Calculated properties

| Formula | Space group | Functional | n (r²SCAN) | r2SCAN birefringence |
|---|---|---|---|---|
| Cu₃LuS₃ | R-3 | r²SCAN, on the structure from HSE06, of the electrons alone, at long wavelengths | 2.917 | 0.143 |
| N₁₂P₅Sr₉ | C2/m | r²SCAN, on the structure from HSE06, of the electrons alone, at long wavelengths | 2.252 | 0.104 |
| Cu₂Na₂S₄Ti | P4₂/mcm | r²SCAN, on the structure from r²SCAN+rVV10, of the electrons alone, at long wavelengths | 2.338 | 0.311 |
| BeLi₂O₁₂P₄ | P-42₁c | r²SCAN, on the structure from HSE06, of the electrons alone, at long wavelengths | 1.543 | 0.010 |